{"compound": "Mn2Ni4PtPd", "space_group": "No. 47", "system": "+1.5% biaxial strain in the (001) plane", "method": "PBEsol", "volume [Å³/atom]": 12}
{"compound": "ThBi", "space_group": "R-3m", "system": "+2% uniaxial strain along [0001]", "method": "PBEsol", "volume [Å³/atom]": 30}